* MgCu2GeTe4 in #121, Pb at the Cu position, 1 out of 10: r2SCAN (remark: doubtful) substitution energy 0.8 eV
* Hf5Se4(110) surface in #87, 7.3 Å thick film: PET-MAD-S 1.6 (machine-learned potential) surface energy 0.7 J/m²